First-principles data

[EAM (force field)] CoFe8Ni3 in P2/m, No. 10: Voigt–Reuss–Hill shear modulus = 60.98 GPa, polycrystalline Young's modulus (Hill) = 162.2 GPa, ν_VRH = 0.330, longitudinal sound speed in the polycrystalline material = 5.432 km s⁻¹, transverse sound velocity v_t of the polycrystalline aggregate = 2.737 km s⁻¹, Debye temperature derived from elastic moduli = 403.8 K
[MACE-MPA-0 (machine-learned potential)] Ge2IrTi2 in P4/mbm, No. 127: Voigt–Reuss–Hill shear modulus = 86.15 GPa, polycrystalline Young's modulus (Hill) = 223.2 GPa, c11 = 294.7 GPa, c12 = 137.6 GPa, c13 = 137.2 GPa, c33 = 231.9 GPa
[MACE-MPA-0 (machine-learned potential)] Cu2GeO6Sn3 in Cm, No. 8: Voigt–Reuss–Hill shear modulus = 26.35 GPa, polycrystalline Young's modulus (Hill) = 71.73 GPa, ν_VRH = 0.361, longitudinal sound speed in the polycrystalline material = 4.704 km s⁻¹, transverse sound velocity v_t of the polycrystalline aggregate = 2.193 km s⁻¹, Debye temperature derived from elastic moduli = 289.0 K
[PET-OMAD-S (machine-learned potential)] Pb2S4SnZn in R-3m, No. 166: Voigt–Reuss–Hill shear modulus = 12.28 GPa, polycrystalline Young's modulus (Hill) = 34.58 GPa, c11 = 66.64 GPa, c12 = 60.16 GPa, c13 = 54.02 GPa, c33 = 99.05 GPa
[PBEsol] Li2NaP2Y in P-3m1, No. 164, fixed NaLi2AcP2 cell: Voigt–Reuss–Hill shear modulus = 24.24 GPa, polycrystalline Young's modulus (Hill) = 45.36 GPa, c11 = 82.74 GPa, c12 = 7.78 GPa, c13 = -0.49 GPa
[PET-MAD-S 1.6 (machine-learned potential)] FrKLiAuTe2 in P3m1: Voigt–Reuss–Hill shear modulus = 13.79 GPa, polycrystalline Young's modulus (Hill) = 34.70 GPa, c11 = 55.82 GPa, c12 = 25.10 GPa, c13 = 8.79 GPa, c33 = 32.26 GPa
[r2SCAN] GeI6K2 in I4/m, No. 87 (remark: doubtful: the cell is unstable against strain in DFT): Voigt–Reuss–Hill shear modulus = 4.19 GPa, polycrystalline Young's modulus (Hill) = 11.35 GPa, c11 = 16.95 GPa, c12 = 10.30 GPa, c13 = 10.52 GPa, c33 = 20.67 GPa
[PET-OMat-S (machine-learned potential)] B4CrLu in Cmmm, No. 65: Voigt–Reuss–Hill shear modulus = 205.3 GPa, polycrystalline Young's modulus (Hill) = 468.9 GPa, ν_VRH = 0.142, longitudinal sound speed in the polycrystalline material = 7.863 km s⁻¹, transverse sound velocity v_t of the polycrystalline aggregate = 5.080 km s⁻¹, Debye temperature derived from elastic moduli = 786.5 K
[PET-OMat-S (machine-learned potential)] Mo3Nb4Ru2 in P-3m1, No. 164: Voigt–Reuss–Hill shear modulus = 88.10 GPa, polycrystalline Young's modulus (Hill) = 233.8 GPa, c11 = 338.9 GPa, c12 = 162.8 GPa, c13 = 177.9 GPa, c33 = 312.1 GPa
[PET-MAD-S 1.6 (machine-learned potential)] BaO5Sr4 in C2/m, No. 12: Voigt–Reuss–Hill shear modulus = 54.24 GPa, polycrystalline Young's modulus (Hill) = 134.7 GPa, ν_VRH = 0.242, longitudinal sound speed in the polycrystalline material = 5.514 km s⁻¹, transverse sound velocity v_t of the polycrystalline aggregate = 3.217 km s⁻¹, Debye temperature derived from elastic moduli = 405.4 K
[MACE-MPA-0 (machine-learned potential)] N4PScZn2 in I-4, No. 82: Voigt–Reuss–Hill shear modulus = 67.67 GPa, polycrystalline Young's modulus (Hill) = 176.6 GPa, c11 = 209.2 GPa, c12 = 119.6 GPa, c13 = 119.0 GPa, c33 = 225.6 GPa
[HSE06] BaFeO6ScSr in F-43m, No. 216, fixed BaSrScTiO6 cell: Voigt–Reuss–Hill shear modulus = 63.24 GPa, polycrystalline Young's modulus (Hill) = 159.9 GPa, c11 = 200.4 GPa, c12 = 69.45 GPa, c44 = 61.80 GPa, highest spin magnetic moment among all atomic sites = 2.885 Bohr magnetons
[PET-OMat-S (machine-learned potential)] Al5Ir2Ta in I4/mmm, No. 139, fixed TaCo2Al5 cell: Voigt–Reuss–Hill shear modulus = 112.3 GPa, polycrystalline Young's modulus (Hill) = 289.3 GPa, c11 = 348.1 GPa, c12 = 185.0 GPa, c13 = 178.0 GPa, c33 = 284.8 GPa
[MACE-MPA-0 (machine-learned potential)] DyRbSe2 in R-3m, No. 166: Voigt–Reuss–Hill shear modulus = 22.63 GPa, polycrystalline Young's modulus (Hill) = 55.82 GPa, c11 = 69.41 GPa, c12 = 17.55 GPa, c13 = 18.25 GPa, c33 = 66.97 GPa
[PET-OMat-S (machine-learned potential)] Cr3Hf2N6Nb in P3m1, No. 156: Voigt–Reuss–Hill shear modulus = 117.6 GPa, polycrystalline Young's modulus (Hill) = 297.5 GPa, c11 = 383.0 GPa, c12 = 126.7 GPa, c13 = 149.0 GPa, c33 = 290.1 GPa
[PET-OMAD-S (machine-learned potential)] IKNiO6 in P312, No. 149: Voigt–Reuss–Hill shear modulus = 28.55 GPa, polycrystalline Young's modulus (Hill) = 73.09 GPa, c11 = 167.5 GPa, c12 = 67.45 GPa, c13 = 20.28 GPa, c33 = 51.31 GPa